rhombohedral sodium lithium chromium fluoride (Na<sub>2</sub>Li<sub>3</sub>CrF<sub>8</sub>) (R-3m, No. 166)
functional: r2SCAN meta-GGA
net magnetic moment: 0.2 μB per atom

Cr2Si (P-3m1)
functional: DFT (PBE)
remark: doubtful
net magnetic moment: 0.6 μB per atom